DFT-PBE predicts that In2AlSbAs2 [Cm, monoclinic] has a density of 4.958 g/cm³, a mean distance to the nearest neighbour of 2.594 Å, a lattice constant a of 14.48 Å, a lattice constant b of 4.358 Å, a lattice constant c of 6.181 Å and a β of the conventional cell of 114.9 °.

DFT-PBEsol predicts that NaLiTaNbO6 [R3, rhombohedral] ((0001)-plane biaxial strain: -0.75%) has an electron effective mass of 1.06 electron masses.

DFT-PBEsol gives WRuIrCo [Pmmm, orthorhombic] a formation energy of -0.2 eV per atom.

PBE+U gives Ba2CrSbO6 [Fm-3m] a lattice constant a of 8.158 Å.

DFT-PBE gives BaCuFeAs2 [F222, orthorhombic] a density of 6.288 g/cm³, a mean distance to the nearest neighbour of 2.645 Å, a lattice constant a of 5.807 Å, a lattice constant b of 5.813 Å, a lattice constant c of 12.72 Å and a mean distance from the Cu site to its 4 nearest neighbours of 2.446 Å.

DFT-PBE gives Ni2GeSi [Pmn21] (+1% biaxial strain in the (010) plane) a lattice constant a of 3.437 Å, a lattice constant b of 5.276 Å, a lattice constant c of 5.789 Å, a density of 6.900 g/cm³, a mean distance to the nearest neighbour of 2.325 Å and a shortest distance from Ge to its first shell of neighbours of 2.364 Å.

GW (G0W0 from PBE) gives K2SeO [P63mc, hexagonal] a computed band gap of 3.1 eV.

MACE-MPA-0 (machine-learned potential) predicts that FeAu2Ni4 [R-3m, rhombohedral] has a bulk modulus of 166 GPa.